Calculated properties

compound  symmetry  theory  electronic DOS in a window of about ±0.2 eV centered on the Fermi energy [states/eV per atom]
rhombohedral Sn2AsTe  R-3m, #166  PBEsol  0.564